| Formula | Space group | Theory | Result |
|---|---|---|---|
| Cl6LuRb3 | R-3 | WC | elastic constant C33 17.53 GPa; elastic constant C44 2.60 GPa; Poisson's ratio (Hill average) 0.408; longitudinal speed of sound in a polycrystal 2.481 km/s; transverse speed of sound in a polycrystal 0.980 km/s; elastic Debye temperature 102.3 K |
| S6SnTiZr | P3m1 | HSE06+D3(BJ) | elastic constant C33 51.75 GPa; elastic constant C44 15.93 GPa; Poisson's ratio (Hill average) 0.218 |
| KSbSr | P4/nmm | rVV10 | elastic constant C33 29.47 GPa; elastic constant C44 4.41 GPa; Poisson's ratio (Hill average) 0.314; longitudinal speed of sound in a polycrystal 2.848 km/s; transverse speed of sound in a polycrystal 1.483 km/s; elastic Debye temperature 140.5 K |
| Rb2CaF4 | I4/mmm | PBE0 | elastic constant C33 69.76 GPa; elastic constant C44 14.06 GPa; Poisson's ratio (Hill average) 0.284; longitudinal speed of sound in a polycrystal 4.287 km/s; transverse speed of sound in a polycrystal 2.356 km/s; elastic Debye temperature 288.1 K |